First-principles data

* monoclinic BiSb3Se6 (P2_1/m): r²SCAN + SOC r²SCAN bandgap including SOC 0.35 eV
* monoclinic LiCa2LaTe4 (P2/m): r²SCAN + SOC r²SCAN bandgap including SOC 0.99 eV